First-principles data

Q: What does HSE06 on r2SCAN geometries give for a Ga atom (bonded to 4 O; 3.53 Å from the defect) at an O vacancy holding two H (charge 0; as two H on metals; the missing O was bonded to 2 In and 1 Ga; nearest metals In at 2.0 Å, Ga at 2.0 Å, In at 2.9 Å, Ga at 3.6 Å and Ga at 3.9 Å) in amorphous InGaZnO4 (remark: such values missed their lab check; a learned potential made the glass; includes a lasting rearrangement of the glass; the sign means little, as η is near 1)?
A: The C_Q(⁷¹Ga) is 16.7 MHz.

Q: What does RPBE//r2SCAN+rVV10 give for the reaction NH3(g) → NH2* + H* (dissociative adsorption) at the two atoms of one dimer (bare Si and bare Si) on otherwise Cl-covered Si(001)-2×1 (2.36 nm² cell) (remark: not checked against measurements)?
A: The adsorption energy E<sub>ads</sub> of the reactant (negative = exothermic) is -1.39 eV and the reaction energy ΔE (separated reactants → product) is -1.95 eV.